strontium bismuth oxide Sr₆Bi₂O₁₁ (No. 1) | r2SCAN (remark: signs depend on the cell's orientation) | SHG tensor component d33 0.25 pm/V | SHG tensor component d16 0.17 pm/V | SHG tensor component d32 0.11 pm/V | SHG tensor component d31 -0.01 pm/V
silica (No. 9) | r2SCAN (remark: signs depend on the cell's orientation) | SHG tensor component d11 0.42 pm/V | SHG tensor component d12 -0.25 pm/V | SHG tensor component d13 -0.21 pm/V | SHG tensor component d32 -0.12 pm/V | SHG tensor component d31 0.12 pm/V | SHG tensor component d33 0.01 pm/V
BaSrCaMoO₆ (No. 216) | r2SCAN (remark: signs depend on the cell's orientation) | SHG tensor component d14 -0.53 pm/V
zinc beryllium selenide ZnBe₂Se₃ (No. 9) | r2SCAN (remark: signs depend on the cell's orientation) | SHG tensor component d33 9.22 pm/V | SHG tensor component d11 -6.95 pm/V | SHG tensor component d12 6.60 pm/V | SHG tensor component d31 -4.73 pm/V | SHG tensor component d32 -4.65 pm/V | SHG tensor component d13 0.14 pm/V
gallium aluminum oxide GaAlO₃ (No. 33) | r2SCAN (remark: signs depend on the cell's orientation) | SHG tensor component d33 -0.67 pm/V | SHG tensor component d32 0.31 pm/V | SHG tensor component d31 -0.09 pm/V
Ag3P11 (Cm) | r2SCAN (remark: signs depend on the cell's orientation) | SHG tensor component d32 -38.8 pm/V | SHG tensor component d33 33.8 pm/V | SHG tensor component d11 12.5 pm/V | SHG tensor component d12 9.55 pm/V | SHG tensor component d13 4.32 pm/V | SHG tensor component d31 -3.69 pm/V
BaTeS₂ (No. 44) | r2SCAN (remark: signs depend on the cell's orientation) | SHG tensor component d33 -15.2 pm/V | SHG tensor component d31 2.86 pm/V | SHG tensor component d32 -0.96 pm/V
boron oxide-I | r2SCAN (remark: signs depend on the cell's orientation) | SHG tensor component d11 -1.53 pm/V
wurtzite lithium iodide | r2SCAN (remark: signs depend on the cell's orientation) | SHG tensor component d33 -0.14 pm/V | SHG tensor component d31 -0.11 pm/V
Mg₂CdTeSe₂ (No. 36) | r2SCAN (remark: signs depend on the cell's orientation) | SHG tensor component d33 11.9 pm/V | SHG tensor component d31 -5.64 pm/V | SHG tensor component d32 -5.59 pm/V
yttrium magnesium sulfide Y₄MgS₇ (No. 8) | r2SCAN (remark: signs depend on the cell's orientation) | SHG tensor component d32 3.17 pm/V | SHG tensor component d13 2.48 pm/V | SHG tensor component d12 -2.09 pm/V | SHG tensor component d33 0.51 pm/V | SHG tensor component d31 0.41 pm/V | SHG tensor component d11 -0.34 pm/V
magnesium molybdenum oxide Mg₂Mo₃O₈ (No. 186) | r2SCAN (remark: signs depend on the cell's orientation) | SHG tensor component d33 8.26 pm/V | SHG tensor component d31 -7.27 pm/V
BaCa₃Si₁₀O₆N₁₂ (No. 1) | r2SCAN (remark: signs depend on the cell's orientation) | SHG tensor component d13 -1.15 pm/V | SHG tensor component d11 1.05 pm/V | SHG tensor component d33 0.77 pm/V | SHG tensor component d14 -0.61 pm/V | SHG tensor component d32 0.49 pm/V | SHG tensor component d31 0.48 pm/V
potassium strontium carbonate fluoride (No. 187) | r2SCAN (remark: signs depend on the cell's orientation) | SHG tensor component d22 1.95 pm/V
SrGeTeO6 (P312) | r2SCAN (remark: signs depend on the cell's orientation) | SHG tensor component d22 -1.20 pm/V
Cu2CdSiSeS3 (Cm) | r2SCAN (remark: signs depend on the cell's orientation) | SHG tensor component d31 13.8 pm/V | SHG tensor component d33 8.25 pm/V | SHG tensor component d11 5.37 pm/V | SHG tensor component d13 3.15 pm/V | SHG tensor component d32 -2.84 pm/V | SHG tensor component d12 0.67 pm/V
Ge₂Se₃S (No. 8) | r2SCAN (remark: signs depend on the cell's orientation) | SHG tensor component d11 -4.62 pm/V | SHG tensor component d33 3.41 pm/V | SHG tensor component d32 -2.04 pm/V | SHG tensor component d13 -0.93 pm/V | SHG tensor component d12 0.47 pm/V | SHG tensor component d31 -0.16 pm/V
magnesium zinc molybdenum nitride MgZn₂MoN₄ (No. 121) | r2SCAN (remark: signs depend on the cell's orientation) | SHG tensor component d14 -23.7 pm/V
hafnium zirconium oxide HfZr₃O₈ (No. 1) | r2SCAN (remark: signs depend on the cell's orientation) | SHG tensor component d14 0.17 pm/V | SHG tensor component d12 0.11 pm/V | SHG tensor component d32 0.06 pm/V | SHG tensor component d13 0.05 pm/V
Ag₂ZnSiO₄ (No. 7) | r2SCAN (remark: signs depend on the cell's orientation) | SHG tensor component d11 -22.1 pm/V | SHG tensor component d13 6.29 pm/V | SHG tensor component d12 3.26 pm/V | SHG tensor component d33 1.93 pm/V | SHG tensor component d31 1.58 pm/V | SHG tensor component d32 1.50 pm/V
PZT 50/50 (No. 107) | r2SCAN (remark: signs depend on the cell's orientation) | SHG tensor component d31 -11.7 pm/V | SHG tensor component d33 -1.84 pm/V
BaCu₂SiSeS₃ (No. 1) | r2SCAN (remark: signs depend on the cell's orientation) | SHG tensor component d12 3.67 pm/V | SHG tensor component d14 -0.92 pm/V | SHG tensor component d33 -0.42 pm/V | SHG tensor component d32 0.17 pm/V
lithium tantalum oxide Li₇TaO₆ (No. 146) | r2SCAN (remark: signs depend on the cell's orientation) | SHG tensor component d22 -1.04 pm/V | SHG tensor component d31 0.17 pm/V | SHG tensor component d11 -0.12 pm/V | SHG tensor component d33 -0.10 pm/V
ScGaO3 (P63cm) | r2SCAN (remark: signs depend on the cell's orientation) | SHG tensor component d33 1.19 pm/V | SHG tensor component d31 -0.60 pm/V
cation-ordered orthorhombic zinc titanium nitride | r2SCAN (remark: signs depend on the cell's orientation) | SHG tensor component d33 -43.0 pm/V | SHG tensor component d32 24.9 pm/V | SHG tensor component d31 22.2 pm/V
Mo₂Te₃Se (No. 156) | r2SCAN (remark: signs depend on the cell's orientation) | SHG tensor component d33 -40.8 pm/V | SHG tensor component d22 -6.95 pm/V | SHG tensor component d31 -4.65 pm/V
CaB₅O₇F₃ (No. 36) | r2SCAN (remark: signs depend on the cell's orientation) | SHG tensor component d31 -1.12 pm/V | SHG tensor component d33 0.87 pm/V | SHG tensor component d32 0.37 pm/V
thallium molybdate (No. 5) | r2SCAN (remark: signs depend on the cell's orientation) | SHG tensor component d16 3.93 pm/V | SHG tensor component d23 -2.01 pm/V | SHG tensor component d22 -1.82 pm/V | SHG tensor component d14 0.36 pm/V
BaMg₃(CO₃)₄ (No. 155) | r2SCAN (remark: signs depend on the cell's orientation) | SHG tensor component d11 1.45 pm/V
strontium niobium oxide Sr₆Nb₂O₁₁ (No. 1) | r2SCAN (remark: signs depend on the cell's orientation) | SHG tensor component d22 0.75 pm/V | SHG tensor component d23 -0.72 pm/V | SHG tensor component d11 0.32 pm/V | SHG tensor component d16 0.24 pm/V | SHG tensor component d12 0.23 pm/V | SHG tensor component d32 -0.22 pm/V
Na₅Tb₄Si₄O₁₆F (No. 82) | r2SCAN (remark: signs depend on the cell's orientation) | SHG tensor component d31 -0.14 pm/V | SHG tensor component d14 -0.01 pm/V
Y₂Ag₂SeS₃ (No. 8) | r2SCAN (remark: signs depend on the cell's orientation) | SHG tensor component d33 -8.48 pm/V | SHG tensor component d13 5.99 pm/V | SHG tensor component d11 -5.22 pm/V | SHG tensor component d12 -2.52 pm/V | SHG tensor component d32 -2.38 pm/V | SHG tensor component d31 1.41 pm/V